Computed values

* LaRuIrAsP [C222₁]: DFT-HSE06 (remark: doubtful: the cell and its end members may not have kept one structure) excess enthalpy over a mechanical mixture of I-4m2 LaRuIrAs₂ and I-4m2 LaRuIrP₂ -3.155 meV/atom